crystal	space group	case	method	remark	result
IrSbS	#29	conduction electrons	r2SCAN+SOC	-	absolute Seebeck coefficient S(T = 900 K) at doping level N = 1e+18 cm⁻³ -598 μV/K; absolute Seebeck coefficient S(T = 900 K) at doping level N = 1e+19 cm⁻³ -407 μV/K; absolute Seebeck coefficient S(T = 900 K) at doping level N = 1e+20 cm⁻³ -222 μV/K; absolute Seebeck coefficient S(T = 900 K) at doping level N = 1e+21 cm⁻³ -120 μV/K
CaCuScTe3	#11	p-type transport	r2SCAN+SOC	The undoped crystal's own electrons and holes change the coefficient by 10 μV/K or more up to 10¹⁸ per cm³ at 300 K, up to 10¹⁹ at 600 K and up to 10²⁰ at 900 K, and the second set's often at heavier doping and lower temperature too. Those values, of which some even have their sign reversed, hang on the gap, and on giving electrons and holes the same relaxation time. r2SCAN usually makes a gap too narrow. HSE06 gives these bands a gap of 0.70 eV	absolute Seebeck coefficient S(T = 900 K) at doping level N = 1e+18 cm⁻³ -6 μV/K; absolute Seebeck coefficient S(T = 900 K) at doping level N = 1e+19 cm⁻³ 66 μV/K; absolute Seebeck coefficient S(T = 900 K) at doping level N = 1e+20 cm⁻³ 201 μV/K; absolute Seebeck coefficient S(T = 900 K) at doping level N = 1e+21 cm⁻³ 76 μV/K
zinc-blende HgTe	-	conduction electrons	r2SCAN+SOC	The undoped crystal's own electrons and holes change the coefficient by 10 μV/K or more up to 10¹⁸ per cm³ at 300 K, up to 10¹⁹ at 600 K and up to 10¹⁹ at 900 K, and the second set's often at heavier doping and lower temperature too. Those values hang on the gap, and on giving electrons and holes the same relaxation time. r2SCAN can close a real gap. HSE06 gives these bands no gap	absolute Seebeck coefficient S(T = 900 K) at doping level N = 1e+18 cm⁻³ -42 μV/K; absolute Seebeck coefficient S(T = 900 K) at doping level N = 1e+19 cm⁻³ -72 μV/K; absolute Seebeck coefficient S(T = 900 K) at doping level N = 1e+20 cm⁻³ -94 μV/K
Bi2TiO5	Pnma	holes	r2SCAN+SOC	-	absolute Seebeck coefficient S(T = 900 K) at doping level N = 1e+18 cm⁻³ 781 μV/K; absolute Seebeck coefficient S(T = 900 K) at doping level N = 1e+19 cm⁻³ 583 μV/K; absolute Seebeck coefficient S(T = 900 K) at doping level N = 1e+20 cm⁻³ 385 μV/K; absolute Seebeck coefficient S(T = 900 K) at doping level N = 1e+21 cm⁻³ 194 μV/K
MgS2O7	P-1	electrons	HSE06+SOC	-	absolute Seebeck coefficient S(T = 900 K) at doping level N = 1e+18 cm⁻³ -571 μV/K; absolute Seebeck coefficient S(T = 900 K) at doping level N = 1e+19 cm⁻³ -374 μV/K; absolute Seebeck coefficient S(T = 900 K) at doping level N = 1e+20 cm⁻³ -187 μV/K
Ca2TiO4	#139	conduction electrons	HSE06+SOC	-	absolute Seebeck coefficient S(T = 900 K) at doping level N = 1e+18 cm⁻³ -636 μV/K; absolute Seebeck coefficient S(T = 900 K) at doping level N = 1e+19 cm⁻³ -438 μV/K; absolute Seebeck coefficient S(T = 900 K) at doping level N = 1e+20 cm⁻³ -240 μV/K; absolute Seebeck coefficient S(T = 900 K) at doping level N = 1e+21 cm⁻³ -62 μV/K
CsB3H8	#63	conduction electrons	HSE06+SOC	-	absolute Seebeck coefficient S(T = 900 K) at doping level N = 1e+18 cm⁻³ -782 μV/K; absolute Seebeck coefficient S(T = 900 K) at doping level N = 1e+19 cm⁻³ -584 μV/K; absolute Seebeck coefficient S(T = 900 K) at doping level N = 1e+20 cm⁻³ -388 μV/K; absolute Seebeck coefficient S(T = 900 K) at doping level N = 1e+21 cm⁻³ -202 μV/K
Ba3Sc2MoO9	P-3m1	electrons	r2SCAN+SOC	-	absolute Seebeck coefficient S(T = 900 K) at doping level N = 1e+18 cm⁻³ -792 μV/K; absolute Seebeck coefficient S(T = 900 K) at doping level N = 1e+19 cm⁻³ -594 μV/K; absolute Seebeck coefficient S(T = 900 K) at doping level N = 1e+20 cm⁻³ -396 μV/K; absolute Seebeck coefficient S(T = 900 K) at doping level N = 1e+21 cm⁻³ -197 μV/K
CuNiSbS3	P212121	holes	HSE06+SOC	-	absolute Seebeck coefficient S(T = 900 K) at doping level N = 1e+18 cm⁻³ 732 μV/K; absolute Seebeck coefficient S(T = 900 K) at doping level N = 1e+19 cm⁻³ 541 μV/K; absolute Seebeck coefficient S(T = 900 K) at doping level N = 1e+20 cm⁻³ 345 μV/K; absolute Seebeck coefficient S(T = 900 K) at doping level N = 1e+21 cm⁻³ 160 μV/K
Zn2SnS4	#121	conduction electrons	r2SCAN+SOC	-	absolute Seebeck coefficient S(T = 900 K) at doping level N = 1e+18 cm⁻³ -498 μV/K; absolute Seebeck coefficient S(T = 900 K) at doping level N = 1e+19 cm⁻³ -305 μV/K; absolute Seebeck coefficient S(T = 900 K) at doping level N = 1e+20 cm⁻³ -148 μV/K; absolute Seebeck coefficient S(T = 900 K) at doping level N = 1e+21 cm⁻³ -95 μV/K
Hg(NO3)I	#62	conduction electrons	HSE06+SOC	-	absolute Seebeck coefficient S(T = 900 K) at doping level N = 1e+18 cm⁻³ -711 μV/K; absolute Seebeck coefficient S(T = 900 K) at doping level N = 1e+19 cm⁻³ -513 μV/K; absolute Seebeck coefficient S(T = 900 K) at doping level N = 1e+20 cm⁻³ -315 μV/K; absolute Seebeck coefficient S(T = 900 K) at doping level N = 1e+21 cm⁻³ -122 μV/K
CsICl2	#166	p-type transport	r2SCAN+SOC	-	absolute Seebeck coefficient S(T = 900 K) at doping level N = 1e+18 cm⁻³ 796 μV/K; absolute Seebeck coefficient S(T = 900 K) at doping level N = 1e+19 cm⁻³ 598 μV/K; absolute Seebeck coefficient S(T = 900 K) at doping level N = 1e+20 cm⁻³ 399 μV/K; absolute Seebeck coefficient S(T = 900 K) at doping level N = 1e+21 cm⁻³ 200 μV/K
orthorhombic Ga2Se3	-	p-type transport	r2SCAN+SOC	The undoped crystal's own electrons and holes change the coefficient by 10 μV/K or more up to 10¹⁸ per cm³ at 900 K, and the second set's often at heavier doping and lower temperature too. Those values hang on the gap, and on giving electrons and holes the same relaxation time. r2SCAN usually makes a gap too narrow. HSE06 gives these bands a gap of 1.61 eV	absolute Seebeck coefficient S(T = 900 K) at doping level N = 1e+18 cm⁻³ 668 μV/K; absolute Seebeck coefficient S(T = 900 K) at doping level N = 1e+19 cm⁻³ 484 μV/K; absolute Seebeck coefficient S(T = 900 K) at doping level N = 1e+20 cm⁻³ 288 μV/K; absolute Seebeck coefficient S(T = 900 K) at doping level N = 1e+21 cm⁻³ 105 μV/K
SnGeTe2	R3m	electrons	r2SCAN+SOC	The undoped crystal's own electrons and holes change the coefficient by 10 μV/K or more up to 10²⁰ per cm³ at 300 K, up to 10²⁰ at 600 K and up to 10²⁰ at 900 K, and the second set's often at heavier doping and lower temperature too. Those values hang on the overlap, and on giving electrons and holes the same relaxation time. r2SCAN can close a real gap. HSE06 gives these bands a gap of 0.05 eV	absolute Seebeck coefficient S(T = 900 K) at doping level N = 1e+18 cm⁻³ -92 μV/K; absolute Seebeck coefficient S(T = 900 K) at doping level N = 1e+19 cm⁻³ -100 μV/K; absolute Seebeck coefficient S(T = 900 K) at doping level N = 1e+20 cm⁻³ -149 μV/K; absolute Seebeck coefficient S(T = 900 K) at doping level N = 1e+21 cm⁻³ -107 μV/K
Ba2PO3N	#62	conduction electrons	HSE06+SOC	-	absolute Seebeck coefficient S(T = 900 K) at doping level N = 1e+18 cm⁻³ -734 μV/K; absolute Seebeck coefficient S(T = 900 K) at doping level N = 1e+19 cm⁻³ -536 μV/K; absolute Seebeck coefficient S(T = 900 K) at doping level N = 1e+20 cm⁻³ -339 μV/K; absolute Seebeck coefficient S(T = 900 K) at doping level N = 1e+21 cm⁻³ -150 μV/K
La2SiO5	#14	p-type transport	HSE06+SOC	-	absolute Seebeck coefficient S(T = 900 K) at doping level N = 1e+18 cm⁻³ 756 μV/K; absolute Seebeck coefficient S(T = 900 K) at doping level N = 1e+19 cm⁻³ 558 μV/K; absolute Seebeck coefficient S(T = 900 K) at doping level N = 1e+20 cm⁻³ 361 μV/K; absolute Seebeck coefficient S(T = 900 K) at doping level N = 1e+21 cm⁻³ 171 μV/K